First-principles data

the gas-phase reaction ClF3 → ClF2 + F
functional: PBE0-D3(BJ)
r(Cl-F), leaving ligand, reactant geometry: 1.694 Å
total bond order to the leaving ligand (Wiberg-Mayer analysis): 0.58
relaxed stretching force constant of the bond being broken: 309 N/m
Bader charge of the leaving ligand in the reactant: -0.49 e
vertical electronic dissociation energy (unrelaxed fragments): 290 kJ mol⁻¹